DFT results

RPBE//rev-vdW-DF2 predicts that the reaction Al(CH3)(Cp)* → Al(CH3)* + (Cp)* on Al-terminated RuAl(100) (remark: this method puts whole depositions too far uphill) has a reaction energy (each species adsorbed separately) of 0.11 eV.

scalar-relativistic PBE0 predicts that an isolated neutral Nb–Tl atom pair (lowest electronic state found, head-on collision, by centre-of-mass energy) (remark: not checked against measurements) has a distance of closest approach (at 300 eV) of 0.985 Å, a distance of closest approach (at 1000 eV) of 0.739 Å and a distance of closest approach (at 3000 eV) of 0.538 Å.

RPA+rSE@PBEsol//r2SCAN+rVV10 gives HBr on Si(100)-(2×1) with each dimer atom capped by a single H (coverage 0.85 per nm², intact) (remark: not checked against measurements) an adsorption energy (negative if bound) of -0.17 eV.

harmonic transition-state theory on rev-vdW-DF2 gives O–Si bond scission in adsorbed SiO on Mo(110) with an O precoverage of 10.7 × 10^14 cm⁻² (1.12 nm² cell) (remark: this method missed its lab check on clean surfaces' barriers; the layer has a lower arrangement that the search missed; the saddle has no imaginary mode on a rigid slab; the layer rearranges into a higher form than its reference, and a lower one may exist) a log10 of the forward rate constant in s⁻¹ (200 °C) of 5.2, a log10 of the forward rate constant in s⁻¹ (300 °C) of 6.5, a log10 of the forward rate constant in s⁻¹ (400 °C) of 7.5 and a log10 of the backward rate constant in s⁻¹ (300 °C, per site at unit coverages) of 3.9.

GGA-PBEsol predicts that GaN (wurtzite), Ca content 8.33% and Hf content 8.33% of cation sites ((0001) film at -2% biaxial strain, one quasi-random Ga40Ca4Hf4N48 cell) (remark: the same calculation in r2SCAN+rVV10 missed its lab check) has an optical permittivity perpendicular to c of 6.04 and an optical permittivity along c of 6.36.

scalar-relativistic CCSD(T) gives an isolated neutral Li–Te atom pair (lowest electronic state found, head-on collision, by centre-of-mass energy) (remark: not checked against measurements) a distance of closest approach (at 1 eV) of 1.716 Å, a distance of closest approach (at 3 eV) of 1.581 Å, a distance of closest approach (at 10 eV) of 1.332 Å, a distance of closest approach (at 30 eV) of 1.045 Å, a distance of closest approach (at 100 eV) of 0.766 Å and a distance of closest approach (at 300 eV) of 0.542 Å.

ωB97M-V/SMD//B3LYP-D4 predicts that the second transition state in the aqueous cleavage of the Si-Si bond of Si(SiH3)F2-SiH3 (a cluster model of silicon) by HF with H3O⁺ (3 further explicit waters, etchant at 1 mol/L, its parts already together, associative path; at this point: Si-Si breaks and H transfer) has a Si-Si Wiberg bond order (bond to the leaving group) of 0.34, an intrinsic atomic orbital charge on the central Si of 1.54 e and an intrinsic atomic orbital charge on the leaving Si of -0.14 e.

r²SCAN gives an added fluorine atom in amorphous Mo$_2$C (in one cell, at the highest saddle of the easiest endless path, with nearby atoms Mo 2.04, Mo 2.12, Mo 2.28, C 2.30, Mo 2.50, Mo 2.58 Å away) (remark: a learned potential made the glass) a Bader charge of F of -0.81 e, a rough partial volume of F of 7.8 Å³ and a largest displacement of a host atom (one of Mo) of 0.41 Å.

r2SCAN molecular dynamics gives one impact of a neutral 4 eV Xe atom on pristine Pt(111) (incident at 45° from the normal, on a line that passes 1.63 Å from Pt at the top and 1.95 Å from Pt at the top, slab at 0 K) (remark: not checked against measurements; one trajectory, not a mean) a number of the slab's bonds left broken of 0.00.

PBE0-D3(BJ) on r2SCAN+rVV10 geometries gives one H2 molecule in SiO$_2$ (amorphous, Si:OH = 6:1, model formula Si$_{36}$O$_{75}$H$_6$) (at one cell's bottleneck, in a ring of 10 Si and 10 O atoms, centred 1.65 Å from the nearest atom of the undisturbed glass, closest contact H to H 2.01 Å) (remark: not checked against measurements; the glass is a bond-switching model) a barrier to permeation (highest point of the easiest path through the glass, relative to the free gas) of 0.40 eV and a barrier to diffusion (highest point of the easiest path through the glass, relative to the lowest site) of 0.54 eV.

HSE gives an unsaturated bond on Ge coordinated by three O atoms close to where nitrided GeO$_2$ meets the Ge(001) surface (5.1 Å into the amorphous GeO2 from interface 1, Fermi level at the VBM of Ge, against H2 molecules) (remark: one site in one model; the defect moves or rebonds away from this site; not checked against measurements) a formation energy from the H-passivated site (charge +1) of 0.93 eV.

r2SCAN-D4//ωB97X-D3(BJ) predicts that gaseous Ta(O)H (name: hydridooxotantalum) (remark: the singlet is spin-contaminated, so the true gap may differ much; a ground state's spin is unsure) has an electronic energy of the singlet relative to the triplet of 0.05 eV.